With rVV10, we obtain for a neutral nitrogen vacancy (site 6 of 8) in Ge3Si3N8 [Pm, monoclinic] (28 atoms/cell) (remark: doubtful) a net spin moment of the cell of 0.167 μB and a largest spin moment on one atom of 0.039 μB.